{"formula": "tetragonal ZnCuO2", "sg": "#123", "case": "lattice parameters set to ZnCdO2 values", "xc": "LDA", "net magnetization [Bohr magnetons per atom]": 0.00}
{"formula": "cubic Sr2MgReO6", "sg": "#225", "case": "under 5 GPa", "xc": "PBE", "net magnetization [Bohr magnetons per atom]": 0.09}
{"formula": "orthorhombic Sc6Cr2In", "sg": "#71", "xc": "PBE", "net magnetization [Bohr magnetons per atom]": 0.00}
{"formula": "NbZrTi2O8", "sg": "Pmm2", "xc": "RPBE", "remark": "doubtful: the run may have ended in a false, metastable or unconverged electronic or spin state", "net magnetization [Bohr magnetons per atom]": 0.03}